| compound | symmetry | theory | bulk elastic modulus [GPa] |
|---|---|---|---|
| Fe7CoPdNi5 | P4mm | MACE-MPA-0 (machine-learned potential) | 165 |
| delafossite copper scandium oxide | R-3m | DFT (PBEsol) | 149 |